At the ωB97M-V//ωB97X-D3(BJ) level, the gas-phase dissociation B(NCO)3 → B(NCO)2 + NCO (remark: not checked against measurements) shows a BDE at 0 K of 5.70 eV.
At the scalar-relativistic r²SCAN level, a pair of neutral N and Cs atoms in vacuum (lowest electronic state found, head-on collision, by centre-of-mass energy) (remark: not checked against measurements) shows a r_min(E = 1000 eV) of 0.4601 Å and a r_min(E = 3000 eV) of 0.2953 Å.
According to transition-state theory on optB88-vdW//r²SCAN+rVV10, the reaction Si-H* + SiH2I2 → Si-I* + SiH3I on Si(100)-(2×1), with one H on each dimer atom (1.18 nm² cell, gas at 10 Pa) (remark: r2SCAN+rVV10 missed its lab check on sticking probabilities) has a kB T² d ln k/dT for the reaction from the adsorbed state at 250 °C of 1.32 eV, a log10 of the rate constant from the adsorbed state in s⁻¹ at 250 °C of 0.4, a log10 of the reverse rate constant in s⁻¹ at 250 °C of -1.8 and a log10 γ (γ = reaction probability per collision) at 250 °C of -12.7.
At the r²SCAN+rVV10 + harmonic transition-state theory on rescaled r²SCAN geometries and vibrations level, interstitial bromine diffusion in titanium disilicide (space group Fddd) (at rest Br takes a site of Si and pushes that atom out, with a the shortest axis and c the longest, in the fastest direction, along [001], under 1 bar of Br2, as if the solution stayed dilute and no compound formed) (remark: not checked against measurements; the small cell strains the saddle, raising its energy) shows a log10 permeability in atoms/(m·s) at 100 °C of -66.8, a log10 permeability in atoms/(m·s) at 400 °C of -29.3 and a log10 permeability in atoms/(m·s) at 800 °C of -11.9.
According to r²SCAN, an In atom (bonded to 5 O; 3.85 Å from the defect) at an O vacancy (charge +2; the missing O was bonded to 1 Ga and 3 Zn; nearest metals Zn at 2.2 Å, Ga at 2.5 Å, Zn at 2.6 Å, Zn at 2.7 Å and Zn at 3.4 Å) in amorphous In-Ga-Zn oxide (In:Ga:Zn = 1:3:6) (remark: not checked against measurements; a learned potential made the glass; without the cell's charged background, about 0.2 eV higher per unit of positive charge; with the core hole its sign may differ) has an In 1s binding energy shift in the initial-state approximation, relative to the In mean in the pristine film of 0.38 eV and an initial-state ΔBE(In 1s) vs. the same atom without the defect of 0.17 eV.
At the ωB97X-D3(BJ) level, the gas-phase reaction Hf(CH3O)(MeCp)2(CH3) + SiH(NH2)3 → HfH(CH3O)(MeCp)2 + Si(CH3)(NH2)3 (second reactant: a molecular model of a hydride on nitride; surface modeled: silicon nitride) shows a first reactant's reacting Hf–C bond length of 2.27 Å, a Mayer bond order of the reacting Hf-C bond in the first reactant of 1.07, a Hirshfeld atomic charge on hafnium in reactant 1 of 0.56 e, a length of the reacting Si–H bond in the second reactant of 1.49 Å, a MBO(Si–H) for the reacting bond in the second reactant of 0.95 and a q_Hirshfeld(Si) in reactant 2 of 0.42 e.
According to r²SCAN on r²SCAN+rVV10 geometries, one HF molecule in amorphous SiCN:H with a hydrogen content of 21 at.% (simulation cell Si₄₆N₃₂C₂₆H₂₈) (at one cell's bottleneck, in a ring of 10 Si, 4 C and 6 N atoms, centred 2.23 Å from the nearest atom of the undisturbed glass, closest contact H to H 2.03 Å) (remark: not checked against measurements; the glass is a bond-switching model; for the intact gas, which may also react with the glass) has an ETS − E_gas for permeation (TS: highest point of the easiest path through the glass, gas: free-gas reference state) of -0.18 eV and an ETS − E_min for diffusion (TS: highest point of the easiest path through the glass, min: lowest-energy site) of 0.60 eV.
According to RPBE + defect scattering theory, Re on Nb's site in Nb (space group Im-3m) has a residual resistivity per atomic percent in the dilute limit of 1.02 μΩ cm per at.%.
At the LAK on r²SCAN geometries level, an In atom (neighbours O at 2.01, 2.06, 2.07 and 2.10 Å; nearest metal Zn at 3.25 Å; 4.76 Å from the defect) at an O vacancy (charge +1; the missing O was bonded to 2 In and 1 Ga; nearest metals Ga at 1.7 Å, In at 2.3 Å, In at 2.3 Å, Ga at 3.3 Å and Zn at 3.3 Å) in a-InGaZnO₄ at a low density of 4.75 g/cm³ (remark: not checked against measurements; a learned potential made the glass; the isotropic part lacks core polarization; this form is never the stable one in HSE06) shows a ¹¹⁵In isotropic hyperfine coupling constant of 172 MHz, a smallest-magnitude principal value of the ¹¹⁵In hyperfine tensor of 167 MHz, a ¹¹⁵In hyperfine coupling tensor principal component (intermediate in magnitude) of 168 MHz and a principal value of A(¹¹⁵In) with the largest magnitude of 182 MHz.
At the LAK on r²SCAN geometries level, a Zn atom (bonded to 4 O; 2.53 Å from the defect) at interstitial H (charge -1; as H on metal; nearest metals Ga at 1.8 Å, In at 1.8 Å, Zn at 2.5 Å, In at 2.8 Å and Ga at 2.8 Å) in amorphous InGaZnO_x (In/Ga/Zn molar ratio 4/2/3) (remark: such values missed their lab check; a learned potential made the glass; usually not the lowest form at this charge) shows a ⁶⁷Zn NQCC (C_Q) of -40.8 MHz.
According to a collision-limit estimate on ωB97M-V//PBE0-D3(BJ), the gas-phase reaction [Cu(NH2)]2 → 2 Cu(NH2) (remark: not checked against measurements) has a log10 k∞ (s⁻¹), upper bound, 200 °C of -7.7, a log10 k∞ (s⁻¹), upper bound, 300 °C of -3.2 and a log10 k∞ (s⁻¹), upper bound, 400 °C of 0.0.
According to r²SCAN+rVV10//rev-vdW-DF2, dissociation of adsorbed TaCl₃ into TaCl₂* and Cl* on Al-terminated Al₃Ta(110) (remark: the same calculation in rev-vdW-DF2 missed its lab check) has an activation energy from the adsorbed reactant of 0.41 eV and a transition-state energy relative to the gas-phase reactant of -3.50 eV.
According to PBEsol ΔSCF on r²SCAN+rVV10 geometries, an N atom (bonded to 2 C and Hf; N-C 1.45 Å, N-Hf 2.05 Å; one of 2 alike) of intact adsorbed Hf(NMe2)4 on Ru(0001)-(1×1)-H with H in all fcc hollows (coverage 0.99 per nm²) (remark: not checked against measurements; partly dissociated, with a bond stretched by over 18%; a bond of the surface opens; the hole is probably overscreened in this small cell; a charge-transfer final state, so the main line may lie higher) has a N 1s CLS (reference: N bonded to 2 C and Hf in gaseous Hf(NMe2)4, adsorbate-free surface WF added) of -0.29 eV.
At the HISS level, a regular In–O bond near the a-SiO₂/a-InGaZnO₄ interface (model 2) (0.2 Å into the amorphous SiO2 from interface 2, total charge 0, reaction: In-O + H2O → In-OH + H-O) (remark: one path at one site in one model; the bonds that change differ from those named; not checked against measurements) shows a reverse barrier of 0.56 eV.
At the r²SCAN+rVV10//rev-vdW-DF2 level, splitting of surface-bound SiH₂OC(CH₃)(CHC(CH₃)(O)) into acac* and SiH₂* on the Co/Si-terminated (100) facet of CoSi (acac: acetylacetonate) (remark: not checked against measurements; the slab's lower magnetic state isn't used) shows a reaction energy with each species adsorbed separately of 0.54 eV.
According to transition-state theory on r²SCAN+rVV10, the reaction O-[C4H12NSi]* + MoO2Cl2 → O-MoOCl2(O[C4H12NSi])* at a full inhibitor layer of bis(dimethylamino)dimethylsilane (bound by SiMe2(NMe2)2 + H* → SiC4H12N* + C2H7N; 2.0 per nm²), less one molecule per cell, on a-TiO₂ (4.1 OH/nm²) (1.46 nm² cell, gas at 10 Pa) (remark: not checked against measurements; one patch of a glass that a learned potential made; with estimated vibrations) has a log10(ν / s⁻¹) of the reaction out of the adsorbed state at 400 °C of 12.0 and a log10 of the rate constant from the adsorbed state in s⁻¹ at 400 °C of 4.6.